Calculated properties

r²SCAN+rVV10 on rev-vdW-DF2 geometries gives an ordered monolayer of the phosphonic acid C6H7O3P (R-PO(OH)2 → RPO3H* + ½ H2, R = phenyl) on bare Rh(111) surface (coverage 3.22 molecules nm⁻², 1 per surface cell) (remark: not checked against measurements) an energy of reaction per attached molecule starting from the unfunctionalised substrate and the gas (negative if downhill) of -2.04 eV and a bare-surface work function Φ0 of 5.25 eV.
ωB97X-D3(BJ) predicts that the BCl3 + GeH3 → BCl2 + GeH3Cl TS (abstraction, gas phase) (doublet pathway) has a magnitude of the imaginary wavenumber of 198 1/cm, an internuclear distance R(B–Ge) of the additional bond between the two reactant fragments of 2.66 Å, a MBO(B–Ge) for the additional bond between reactants 1 and 2 of 0.28, a q_Hirshfeld (first reactant fragment) of -0.18 e and an excess of spin-up over spin-down electrons on the first reactant's atoms of 0.82.